Simulation summary

## KTa₀.₇₅Nb₀.₂₅O₃/PbTiO₃ interface on SrTiO₃(001)
a dielectric-dependent hybrid+SOC results
valence-band offset (KTa₀.₇₅Nb₀.₂₅O₃ minus PbTiO₃): -1.257 eV
calculated band gap Eg of KTa₀.₇₅Nb₀.₂₅O₃: 3.551 eV
calculated band gap Eg of PbTiO₃: 2.410 eV

## La0.5Bi0.5InO3/Ba0.5Sr0.5HfO3 on Ba0.5Sr0.5HfO3(001)
a dielectric-dependent hybrid+SOC results
valence-band offset (La₀.₅Bi₀.₅InO₃ minus Ba₀.₅Sr₀.₅HfO₃): 1.097 eV
calculated band gap Eg of La₀.₅Bi₀.₅InO₃: 3.975 eV
calculated band gap Eg of Ba₀.₅Sr₀.₅HfO₃: 6.000 eV